Simulation summary

Compound  Symmetry  Case  Theory  Remark  ΔHf [eV per atom]
PbS₃Zn₂  P3m1  -  MS0  -  -0.6
AlCo₃Ge₂Hf₂W  Pm  -  BEEF-vdW  doubtful: it includes the strain energy of another functional's geometry  -0.3
delafossite AgInO₂  R3̄m  -  LDA  -  -1.3
AlCu₄Sc₅  P4/mmm  -  PET-OMat-S (machine-learned potential)  -  -0.3
AlTi₂W  P4/mmm  -  r2SCAN  -  -0.3
PtAu4Li4  I4/mmm  -  PBEsol  -  -0.5
La2NTeF  C2/m  -  r2SCAN  -  -2.6
ordered Hf₀.₂₅Ti₀.₂₅Zr₀.₅Te₂  C2  -  r2SCAN+D3(BJ)  -  -1.0
Ge4S2SeTe  R3m  R3m order with 10% unlike pairs  MS1  doubtful: it includes the strain energy of another functional's geometry  -0.1
BaHITe  P6₃mc  -  r2SCAN  -  -1.2
Hf4CuAu3Ge8  I-42m  -  BEEF-vdW  doubtful: it includes the strain energy of another functional's geometry  -0.3
Mn2Pd3Al  P4mm  spins ferromagnetic  r2SCAN  doubtful: it includes the strain energy of another functional's geometry  -0.5
Ti4CrNi3  P4/mmm  -  RPA@r2SCAN  doubtful: it includes the strain energy of another functional's geometry  -0.2
NbO₄Tl₃  I4̄2m  -  BEEF-vdW  -  -1.6
C₇H₈N₂O₂  Cc  -  rVV10  -  -0.2
CuNiTi  Cmcm  -  PBEsol  -  -0.3
Ge2Si5C5Sn2  R3m  -  PBEsol  -  0.4
MgPbS₂  I4̄2d  -  PBEsol  -  -0.8
Pb5SnTe6  C2/m  -  r2SCAN  -  -0.5
Cu₂MoTaTi₂  P4mm  -  PET-OMat-S (machine-learned potential)  -  -0.2
BaGe₆  Cmcm  -  HSE06  -  -0.1
MnNiY  Pmma  -  PBEsol  -  -0.1
CGa₂Nb₆  I4/mmm  -  PET-OMat-S (machine-learned potential)  -  -0.2
ordered Zn₀.₈Hg₀.₂O  C2/m  -  PBEsol  -  -1.1